When aluminum-site platinum in AlN (charge -1, spin 1, about Cs symmetry, nucleus: Al with 4 N at 1.85 to 1.90 Å, 3.1 Å from the atom with the most spin, mean of 2 alike) is calculated with DFT-HSE06 (remark: the isotropic part lacks core polarization), the isotropic component of the aluminum-27 hyperfine interaction is -4.58 MHz and the ²⁷Al anisotropic hyperfine constant b (A∥ = a + 2b) is -0.35 MHz.